Computed values

We ran r2SCAN on Zr3NiIr2In2Al (space group Amm2) and found that its resistivity times mean free path along worst axis is 83.9 ×10⁻¹⁶ Ω m².
We ran r2SCAN on C15 Fe2Np (space group Fd-3m, no. 227) and found that its net magnetic moment is 0.0 μB per atom. When it is measured, the saturation moment per atom is 0.867 μB (cubic Laves phase (MgCu2 type), magnetization).
We ran r2SCAN+U on TaCrBa2O6 (space group Fm-3m, no. 225) and found that its net magnetic moment is 0.0 μB per atom.
When TiRhZn2 (space group F-43m) is calculated with r2SCAN, the permittivity at 633 nm (ε1) is 0.62 and the permittivity at 633 nm (ε2) is 27.
We ran r2SCAN on Zn5Au3 (space group C2/m, no. 12) and found that its states at the Fermi level is 0.14 per eV per atom.
We ran HSE06 on Mg3PN (space group R-3c, no. 167) and found that its theoretical least direct gap is 2.39 eV and its theoretical band gap with spin-orbit coupling is 2.39 eV.
We ran r2SCAN + spin-orbit coupling on V2MoMn3B4 (space group Amm2) and found that its orbital moments (spins along b, V) is -0.011 μB and its orbital moments (spins along a, V) is -0.012 μB.
We ran r2SCAN+U on CaLa2VO6 (space group R-3) and found that its density is 5.81 g/cm³.